First-principles data

Task: estimate the PBE0-D3(BJ)//ωB97X-D3(BJ) result for the gas-phase dissociative ionization e⁻ + ScCp2(SH) → ScCp(SH)⁺ + Cp + 2 e⁻ (remark: not checked against measurements).
Answer: Eth (thermochemical, 0 K) 10.17 eV